DFT results

When a pair made of a vacant Al site and a Ge substitutional on Al in alpha-Al₂O₃ (space group R3̄c) (charge +1, spin 3/2, about C3 symmetry, nucleus: Al with 6 O at 1.85 to 1.97 Å, 4.0 Å from the atom with the most spin, mean of 3 alike) is calculated with HSE06 hybrid DFT (remark: a state with opposed spins is lower; the ground state is unsure; the isotropic part lacks core polarization), the aluminum-27 A-tensor principal value closest to zero is 0.70 MHz, the ²⁷Al principal hyperfine constant Aii (middle in magnitude) is 0.81 MHz and the largest-magnitude principal component of A(²⁷Al) is 2.75 MHz.